DFT results

PbSrBa$_2$O [P4/mmm] by r²SCAN => volume 32 Å³ per atom
Au (001) [I4/mmm], film thickness 7.2 Å by LDA => work function 5.3 eV [experimental value: Au (fcc, Fm-3m): work function = 5.47 eV (single crystal, (001) face)]
LiB$_2$C$_4$ [Amm2], neutral C monovacancy (V$_\text{C}$) (site 1 of 3), 28-atom supercell, referenced to the pure elements by PET-MAD-S 1.6 (machine-learned potential) => formation energy 2.6 eV
SiSe$_2$ (110) [I-42d], film thickness 6.0 Å by AM05 (remark: doubtful: it includes the strain energy of another functional's geometry) => surface energy 0.5 J/m²
MoTe$_4$Br [P-1], freestanding sheet, 1-layer slab by LDA => ionization potential 5.4 eV
ordered Al$_{0.5}$In$_{0.5}$N [P3m1], C atom occupying a N lattice site (C$_\text{N}$) (site 2 of 6), 1 in every 24 substituted by SevenNet-l3i5+D3(BJ) (machine-learned potential) => substitution energy 3.6 eV
Zr3Al, (0001) film, about 10 Å thick by WC => calculated band gap 0.0 eV
Ru$_3$LaSi$_2$ [P6/mmm], Ca atom occupying a La lattice site (Ca$_\text{La}$), 1 in every 6 substituted by GGA-PBEsol (remark: doubtful: the cells may differ in a second way, such as a distortion that only some of them made, so their differences needn't come from the stated change) => lattice constant a 5.636 Å, lattice constant c 3.516 Å, mean distance from the doped site to its 20 nearest neighbours 3.316 Å, change in volume per atom -1.190 %